First-principles data

According to optB88-vdW//rev-vdW-DF2, RhF4 adsorbed on Rh(111) (remark: the same calculation in rev-vdW-DF2 missed its lab check) has an adsorption energy (negative values indicate binding) of -4.11 eV and a formation energy relative to Rh(s), HF(g) and H2(g) of 0.63 eV.

According to DFT-r2SCAN, an O atom (bonded to 3 Ga; 3.86 Å from the defect) at interstitial H (charge +1; as a hydroxyl; nearest metals Ga at 2.4 Å, Zn at 2.5 Å, Zn at 2.5 Å, Ga at 2.7 Å and Ga at 2.8 Å) in Ga-Zn-O in the amorphous phase (Ga:Zn at. ratio 2:1) (remark: such values missed their lab check; a learned potential made the glass) has a ¹⁷O quadrupolar coupling constant C_Q of 5.38 MHz and a quadrupole asymmetry parameter η of 0.49.

According to rev-vdW-DF2, the reaction cyclo[CH(SiH2)CHCHCHCH]* → cyclo[CH(SiH)CHCHCHCH]* + H* on Si-terminated hexagonal MoSi2(10-11) (remark: this method missed its lab check) has an activation barrier relative to the adsorbed reactant of 0.04 eV.

According to PBE0-D3(BJ), the gas-phase reaction RhHF2 → RhF + HF has a transition-state imaginary wavenumber (magnitude) of 1096 cm^-1, a d_TS(Rh-H), breaking bond of 1.593 Å, a d_TS(Rh-F), breaking bond of 2.000 Å and a F···H separation in the TS structure for the nascent bond of 1.296 Å.